Calculated properties

Compound & System & Functional & Remark & Result \\
\hline
Ruddlesden-Popper Ba4Ti3O10 & (001) film at -2% biaxial strain, space group Fmm2 & r2SCAN+rVV10 & not checked against measurements & effective coordination number of Ti 5.9; greatest distance of any Ti atom from its ideal site 0.06 Å; greatest distance of any O atom from its ideal site 0.12 Å \\
a (111) superlattice of perovskite BaTiO3 and BaZrO3 & 3 and 1 cation planes in turn, stress-free, space group Cm & r2SCAN+rVV10 & not checked against measurements; functionals give different space groups & effective coordination number of Ti 5.5; greatest distance of any Ti atom from its ideal site 0.14 Å; average Zr bond length 2.092 Å; minimum Zr bond distance d_min 2.051 Å; effective coordination number of Zr 5.9; greatest distance of any Zr atom from its ideal site 0.09 Å \\